Simulation summary

When the (110) surface of tetragonal ordered Sr0.8Ca0.2Te (I4/mmm, #139) (thickness t = 6.6 Å) is calculated with DFT-PBEsol, the surface energy is 0.32 J/m2.
When the (100) surface of V8Mo (I4/mmm) (4.5 Å film) is calculated with DFT-HSE06 (remark: doubtful: it includes the strain energy of another functional's geometry), the surface energy is 2.75 J/m2.
We ran DFT-HSE06 on a Co atom occupying a Cr lattice site in cubic ScMoCr4 (F-43m, #216) (6.25% Co substitution) and found that its DOS within ~0.4 eV of E_F is 0.535 states/eV per atom.
We ran DFT-r2SCAN on a neutral O-site vacancy (site 1 of 4) in orthorhombic SrSc2TiO6 (Pmn21, #31) (40-site supercell, all Δμ = 0 relative to the elemental phases) and found that its formation energy is 5.79 eV.
When BiSbSTe2 (Cm) is calculated with SCAN (remark: doubtful: it includes the strain energy of another functional's geometry), the formation energy from the elements is -0.14 eV atom⁻¹.
We ran DFT-r2SCAN on the (11-20) surface of KCrO2 (P63/mmc) (6.1 Å film) (remark: not the ground state) and found that its E_vac − E_CBM is 0.98 eV.
We ran optB88-vdW on Sn substituting for In in Mg2TiRh4In (P4/mmm) (1 in 4) (remark: doubtful: it includes the strain energy of another functional's geometry) and found that its ΔE_sub is 0.43 eV.
When HfSSe (C2/c) is calculated with HSE06+D3, the lattice parameter along the a axis is 12.43 Å, the unit cell dimension b is 7.348 Å, the c is 6.367 Å, the mass per unit volume is 6.613 g/cm³, the average distance from each atom to its closest neighbor is 2.570 Å and the lattice angle β of the conventional cell is 90.48 deg.
When a sheet of AgS2 (Fmmm) (3 layers) is calculated with MVS, the work function Φ is 5.67 eV.
We ran DFT-PBEsol on the (001) surface of monoclinic VTaO4 (P21/c, #14) (thickness t = 5.0 Å) and found that its DOS within ~0.2 eV of E_F is 0.204 states/eV per atom, its spin polarisation near the Fermi level is 99.97 % and its maximum atom-resolved spin moment is 1.392 μ_B.
When the (110) surface of tetragonal PtAu4Ag4 (I4/mmm, #139) (thickness t = 12.1 Å) is calculated with DFT-r2SCAN, the surface energy is 1.00 J/m2.
When Sc8As4SbPSe2 (C2/m) is calculated with DFT (LDA) (remark: doubtful: it includes the strain energy of another functional's geometry), the enthalpy of mixing ΔH_mix from the P2/m end members Sc4As2PSe and Sc4As2SbSe is 10.05 meV per atom.
We ran DFT-r2SCAN on cubic ordered Ba0.5Sr0.5 (Fd-3m, #227) and found that its lattice parameter along the a axis is 9.871 Å, its mass per unit volume is 3.107 g/cm³, its average distance from each atom to its closest neighbor is 4.274 Å and its shortest nearest-neighbor distance is 4.274 Å.
We ran MACE-MPA-0 (machine-learned potential) on neutral Nb on the Pb site in tetragonal Pb2HfNbO6 (I4mm, #107) (30-site supercell, all Δμ = 0 relative to the elemental phases) and found that its formation energy is 0.37 eV.
We ran MACE-MPA-0 (machine-learned potential) on cubic Ta3Fe (Pm-3n, #223) and found that its formation energy from the elements is 0.00 eV atom⁻¹.
When the (100) surface of orthorhombic KScRu2O6 (Imm2, #44) (thickness t = 8.4 Å) is calculated with DFT-HSE06 (remark: doubtful), the E_vac − E_CBM is 4.35 eV.
We ran vdW-DF2 on orthorhombic Mg3SiS (Imma, #74) and found that its calculated band gap is 0.00 eV.
When P substituting for Ge (site 1 of 5) in Ge13Si (R3) (3.85% P) is calculated with DFT-r2SCAN, the calculated maximum bandgap in the neighbourhood of the Fermi energy is 0.332 eV and the calculated E_gap (HOMO-LUMO) is 0.000 eV.
When a Fe atom occupying a Hg lattice site in cubic HgTe (F-43m, #216) (1 out of 16) is calculated with r2SCAN50, the net spin magnetization integrated over the cell is 6 μ_B and the maximum atom-resolved spin moment is 4.032 μ_B.
When PdPt9Al6 (Cm) (middle pair) is calculated with DFT-HSE06, the DOS within ~0.4 eV of E_F is 0.235 states/eV per atom.
We ran DFT-HSE06 on a neutral S-site vacancy (site 3 of 6) in monoclinic Mg3Cd2HgS6 (Cm, #8) (36-site supercell, all Δμ = 0 relative to the elemental phases) (remark: doubtful: it includes the strain energy of another functional's geometry) and found that its formation energy is 3.88 eV.
We ran DFT-HSE06 on a neutral Te-on-Pt antisite in a sheet of PtTeCl2 (32-atom cell) and found that its E_vac − E_VBM is 7.07 eV.
We ran DFT-HSE06 on the (100) surface of tetragonal IrAl3 (P42/mnm, #136) (thickness t = 9.8 Å) and found that its DOS within ~0.2 eV of E_F is 0.331 states/eV per atom.
We ran DFT-r2SCAN on a Zr atom occupying an Y lattice site in tetragonal Y2Pd9Te (P4/mmm, #123) (1 out of 4) and found that its DOS within ~0.4 eV of E_F is 0.453 states/eV per atom.
When Zr4AgZn (P4/mmm) is calculated with DFT (LDA), the DOS within ~0.2 eV of E_F is 0.857 states/eV per atom.
We ran HSE06+D3(BJ) on I substituting for Se (site 1 of 2) in TiPt2S2Se4 (P-3m1) (1 in 16) and found that its DOS within ~0.4 eV of E_F is 0.340 states/eV per atom.
When a 2D form of monoclinic ordered W0.5Mo0.5S1.5Se0.5 (C2/m, #12) (2 layers thick) is calculated with DFT (LDA), the E_vac − E_VBM is 5.85 eV.
When the (11-20) surface of trigonal ordered Zr0.75Ti0.25As (P3m1, #156) (thickness t = 9.3 Å) is calculated with DFT (LDA), the calculated band gap is 0.00 eV.
We ran PBEsol+SOC on monoclinic Ni8CuAu (C2/m, #12) and found that its magnetic moment is 0.43 μB/atom.
We ran MS-PBEl on a 2D form of trigonal IrNi3Se8 (P-3m1, #164) (3 layers thick) and found that its DOS within ~0.2 eV of E_F is 0.306 states/eV per atom.
We ran DFT-r2SCAN on a neutral As-site vacancy in orthorhombic ordered Rb0.5Na2.5As (Immm, #71) (cell size N_atoms = 32) and found that its maximum atom-resolved spin moment is 0.047 μ_B.
When a neutral Cs-site vacancy in double perovskite Cs2NaSbCl6 (Fm-3m, #225) (cell size N_atoms = 30) is calculated with DFT-PBEsol, the net spin magnetization integrated over the cell is 0.988 μ_B and the maximum atom-resolved spin moment is 0.086 μ_B.